DFT results

formula & symmetry & method & remark & formation energy from the elements [eV per atom] \\
\hline
RuRhZnSn & F-43m, no. 216 & GGA-PBEsol & - & -0.3 \\
YMnPb & P63/mmc & rev-vdW-DF2 & doubtful: it includes the strain energy of another functional's geometry & -0.1 \\